harmonic transition-state theory on r2SCAN+rVV10//rev-vdW-DF2 predicts that the Langmuir–Hinshelwood step cyclo[CCHCHCH(O)CHCH](a) + O(a) → cyclo[CCCHCH(O)CHCH](a) + OH(a) over Ir(100) (remark: the same calculation in rev-vdW-DF2 missed its lab check on barriers; the barrier may be too low, as DFT didn't follow the whole path) has a log10 of the forward rate constant in s⁻¹ (200 °C, per site at unit coverages) of 0.1, a log10 of the forward rate constant in s⁻¹ (300 °C, per site at unit coverages) of 2.3, a log10 of the forward rate constant in s⁻¹ (400 °C, per site at unit coverages) of 3.9 and a log10 of the backward rate constant in s⁻¹ (300 °C, per site at unit coverages) of 1.5.
harmonic transition-state theory on r2SCAN+rVV10//rev-vdW-DF2 gives the reaction HCHO* → HCO* + H* on Rh(111) precovered with 6.0 Cl per nm² (1.01 nm² cell) (remark: the same calculation in rev-vdW-DF2 missed its lab check on clean surfaces' barriers; the slab's lower magnetic state isn't used) a log10 of the forward rate constant in s⁻¹ (200 °C) of 11.3, a log10 of the forward rate constant in s⁻¹ (300 °C) of 11.4, a log10 of the forward rate constant in s⁻¹ (400 °C) of 11.5 and a log10 of the backward rate constant in s⁻¹ (300 °C, per site at unit coverages) of 6.1.